The (011̄2) surface of Sr₃ZnPtO₆ (R3̄c) (outermost layer O, subsurface Sr, from the bulk band edges) was studied in HSE06, where its ionization energy equals 5.9 eV. Within HSE06, the (010) surface of Dy3InS6 (Pnnm) (ending in Dy over S and S, from the bulk band edges) (remark: 4f levels left out) is found to have an ionization energy of 5.4 eV. Within HSE06, the (110) surface of ZnAl2GeN4 (I-42m) (ending in ZnGeN2 over N, from the bulk band edges) is found to have an ionization energy of 6.9 eV. Within HSE06, the (101̄0) surface of BaCN₂ (R3̄c) (outermost layer N, subsurface Ba, from the bulk band edges) is found to have an ionization energy of 4.8 eV. Within r²SCAN, the (100) surface of orthorhombic CaHfO₃ (outermost layer 2 O, subsurface CaO, from the bulk band edges) is found to have an ionization energy of 6.8 eV. The (101) surface of Ba₂Cu₂CoO₂S₂ (I4/mmm) (outermost layer CoO, subsurface S, from the bulk band edges) was studied in r²SCAN, where its ionization energy equals 4.4 eV. The (100) surface of NH₄V(NH₃)O(PO₄) (P2₁) (outermost layer H, subsurface H and H, from the bulk band edges) was studied in HSE06, where its ionization energy equals 5.6 eV. Within r2SCAN+U, the (100) surface of SrMo₂O₂(P₂O₇)₂ (P2₁/c) (outermost layer O, subsurface a half-occupied layer of O, O, Mo and P, from the bulk band edges) is found to have an ionization energy of 8.6 eV. The (101̄) surface of CaBiCuS₃ (P2₁/m) (outermost layer Ca, subsurface S, from the bulk band edges) was studied in r²SCAN, where its ionization energy equals 3.3 eV. The (100) surface of PdO₂ (Pnnm) (outermost layer O, subsurface Pd, from the bulk band edges) was studied in HSE06, where its ionization energy equals 8.5 eV. The (100) surface of TaPtAl (F4̄3m) (outermost layer TaAl, subsurface Pt, from the bulk band edges) was studied in r²SCAN, where its ionization energy equals 4.8 eV. The (111̄) surface of C₄H₈K₂N₄NiO₁₀ (P2₁/c) (outermost layer O (out of CHON), subsurface a half-occupied layer of C₂O₂, H₂O₂, KHO₂N, C, CHN (out of CHON) and KHO, from the bulk band edges) was studied in HSE06, where its ionization energy equals 6.0 eV.